Al1 Ba1 Li2 S4 (space group I222)
functional: HSE06
E_f: -1.38 eV per atom

YInO2S (space group P4mm)
functional: optB88-vdW
E_f: -2.53 eV per atom

Au1 O1 S1 Y1 (space group Cmme)
functional: LDA
E_f: -2.18 eV per atom

K4Be4AsP3 (space group Imm2)
functional: PBEsol
E_f: -0.42 eV per atom

Mo5 Ru3 (space group Cmmm)
functional: r2SCAN
E_f: 0.17 eV per atom

Al2 O7 Si2 (space group C2/m)
functional: SevenNet-l3i5 (machine-learned potential)
E_f: -2.81 eV per atom
lab value: Al2 O7 Si2 (metakaolinite): formation enthalpy = -3341 kJ/mol (298 K)

In4As3Sb (space group R3m)
functional: PBEsol
E_f: -0.15 eV per atom

As1 B5 P3 Sb1 (space group R3m)
functional: AM05
remark: doubtful: it includes the strain energy of another functional's geometry
E_f: -0.08 eV per atom

Lu2 Mg1 O6 Ti1 (space group R3̄)
functional: r2SCAN
E_f: -3.48 eV per atom

FeCo2In2Ga2 (space group Fmmm)
functional: r2SCAN
remark: doubtful
E_f: 0.08 eV per atom

Al6 As3 P2 Sb1 (space group P3m1)
functional: PBEsol
E_f: -0.39 eV per atom

KTaAs2 (space group I-42d)
functional: rSCAN
E_f: -0.32 eV per atom

Hg1 In2 Se1 Te3 (space group Cm)
functional: r²SCAN+D3(BJ)
E_f: -0.42 eV per atom

Si2GeGa (space group Cm)
functional: HSE06
E_f: 0.28 eV per atom

Ca3Sb2S4Te2 (space group R-3m)
functional: BEEF-vdW
E_f: -1.31 eV per atom

Cl5 Cs2 F1 K1 Pd1 (space group Cm)
functional: r²SCAN+SOC
E_f: -1.76 eV per atom